Crystal, Space group, Case, Theory, Remark, Result, expt.
Hf2Zr2Os2PdPtSb4, R3m, -, DFT (r2SCAN), -, net spin moment 0.00 μB per atom, -
SrHfSnS4, Pnma, -, TASK, -, theoretical band-gap energy 1.12 eV, -
tetragonal phosphorus oxynitride, I4₁/a, -, DFT (r2SCAN), -, density 2.08 g/cm^3; ΔE vs. competing phases 25 meV per atom; E_coh per atom 4.93 eV atom⁻¹, -
orthorhombic B4 Fe2 Mn1, Immm, -, DFT (r2SCAN), -, maximum atomic magnetic moment μ_max 2.42 Bohr magnetons; saturation magnetisation μ_0M_s 0.00 T; magnitude of the spin polarisation P at the Fermi energy 0.00 %; energy advantage of parallel spin alignment over the best alternative arrangement -34 meV per magnetic atom, -
orthorhombic Mg1 Nb2 O4, Pnnm, -, r2SCAN+U, -, net spin moment 0.00 μB per atom, -
orthorhombic Fe1 Nb1 Os1 Sb2 Ta1, Pmm2, -, DFT (r2SCAN), -, bulk modulus B_0 190 GPa, -
orthorhombic As3 Rb1 Si3, Pmn2₁, -, an optimally tuned hybrid (PBE-based), -, tuned percentage of short-range HF exchange 28.8 %; second central moment of the Wannier function used in the tuning procedure 3.50 Å², -
trigonal titanium dioxide, P3̄1m, (112̄1) face, DFT (r2SCAN), -, γ_surf 0.93 J m-2, "TiO2 (rutile, P42/mnm): mean surface energy 2.2 J/m² (surface enthalpy)"
tetragonal Sb1 Sn1 Te1, P4/nmm, -, r2SCAN+rVV10, -, density 6.74 g/cm^3; ΔE vs. competing phases 78 meV per atom; E_coh per atom 3.03 eV atom⁻¹; density of states at the Fermi level 0.39 per eV per atom, -
orthorhombic Cu1 Lu1 O2, Pnma, -, DFT (r2SCAN), -, net spin moment 0.00 μB per atom, -
orthorhombic Al1 As1 Be4 K1 P3, Imm2, (100) face, r2SCAN+rVV10, -, γ_surf 0.97 J m-2, -
rhombohedral Ba2 Bi1 Cd1 O6, R3̄, -, DFT (r2SCAN), -, density 7.43 g/cm^3; ΔE vs. competing phases 62 meV per atom; E_coh per atom 4.28 eV atom⁻¹; density of states at the Fermi level 0.43 per eV per atom, -
Mg2NiGa, F-43m, "(311) surface, no spin", DFT (r2SCAN), perhaps lowered by a distortion, γ_surf 0.71 J m-2, -
Bi2GaAsTe6, R-3, -, r2SCAN+rVV10, -, density 6.53 g/cm^3; ΔE vs. competing phases 19 meV per atom; E_coh per atom 2.84 eV atom⁻¹, -
monoclinic Ag2 Ni1 O3, Cm, -, hybrid DFT (HSE06), -, theoretical direct gap E_g^dir 1.10 eV, -
rhombohedral lead carbonate, R32, -, rev-vdW-DF2, -, theoretical band-gap energy 3.12 eV, PbCO3 (Pnma): band gap 4.4 eV